Simulation summary

DFT-LDA gives a slab cut parallel to the (001) plane of intermetallic Pd2Ni (slab thickness ca. 12 Å, Miller indices {110} in the underlying cubic lattice, Rh substitution at the outermost Pd positions) a density of states within about 0.2 eV of the Fermi level of 1.711 states/eV per atom, a spin polarisation near the Fermi level of -50.74 % and a largest spin moment on one atom of 1.045 μB.
MACE-MPA-0 (machine-learned potential) gives O_Cl (10-fold site) in barium strontium chloride BaSrCl4 (R-3m, rhombohedral) (1/16 substitution) a substitution energy of 1.5 eV.